Computed values

the reaction CCHCHCHCCHC* → CCHCCHCHCC* + H* on Ru(10-11) / rev-vdW-DF2 (remark: this method missed its lab check) / reaction barrier measured from the adsorbed reactant 0.89 eV
surface reaction COOH(ads) → CO(ads) + OH(ads) on Mo/N-terminated β-Mo2N(001) / r²SCAN+rVV10//rev-vdW-DF2 (remark: the same calculation in rev-vdW-DF2 missed its lab check) / reaction barrier measured from the adsorbed reactant 0.19 eV
reaction COH* → OH* + C* on Si-terminated hexagonal MoSi2(10-11) / r²SCAN+rVV10//rev-vdW-DF2 (remark: the same calculation in rev-vdW-DF2 missed its lab check) / reaction barrier measured from the adsorbed reactant 0.68 eV
Ta(NH)Br3(ads) → TaNBr3(ads) + H(ads) on ε-TaN(10-11) (N termination) / optB88-vdW//rev-vdW-DF2 (remark: the same calculation in rev-vdW-DF2 missed its lab check) / reaction barrier measured from the adsorbed reactant 0.61 eV
the reaction SiF2* → SiF* + F* on Si-terminated NiSi2(111) / optB88-vdW//rev-vdW-DF2 (remark: the same calculation in rev-vdW-DF2 missed its lab check) / reaction barrier measured from the adsorbed reactant 0.66 eV / E_TS relative to the gas-phase reactant -0.79 eV
the reaction MoH(CO)2* → Mo(CO)2* + H* on Mo(110) / optB88-vdW//rev-vdW-DF2 (remark: the same calculation in rev-vdW-DF2 missed its lab check) / reaction barrier measured from the adsorbed reactant 0.22 eV
the reaction CH4* → CH3* + H* on Si-terminated HfSi(210) (axes b < c < a) / RPBE//rev-vdW-DF2 / reaction barrier measured from the adsorbed reactant 1.19 eV / E_TS relative to the gas-phase reactant 1.26 eV
the reaction CH3C(CH2)OH* → CH3C(CH)OH* + H* on Cu(111) / r²SCAN+rVV10//rev-vdW-DF2 (remark: the same calculation in rev-vdW-DF2 missed its lab check) / reaction barrier measured from the adsorbed reactant 1.25 eV / E_TS relative to the gas-phase reactant 0.42 eV